Calculations on Pt₂NbW in Cmmm with r²SCAN yield a formation energy of -0.44 eV/atom.
With GGA-PBEsol, we obtain for InLuSe₂ in R3̄m a formation energy of -1.23 eV/atom.
With r²SCAN, we obtain for IrZrSr₂O₆ in C2/m a formation energy of -2.73 eV/atom.
With SCAN+rVV10, we obtain for Al₂PtRh in Fm3̄m a formation energy of -1.24 eV/atom.
With MACE-MPA-0 (machine-learned potential), we obtain for rubidium lead trichloride in I4/mcm a formation energy of -1.62 eV/atom.
With RPA@PBEsol, we obtain for NiCo₂Mn in P4/mmm (remark: not the ground state; doubtful: it includes the strain energy of another functional's geometry) a formation energy of 0.16 eV/atom.
With SOGGA, we obtain for C₁₂F₈N₄S₂ in C2/m (remark: doubtful: it includes the strain energy of another functional's geometry) a formation energy of -0.30 eV/atom.
Calculations on Zn₂CdCaO₄ in P3m1 with MACE-MPA-0 (machine-learned potential) yield a formation energy of -1.75 eV/atom.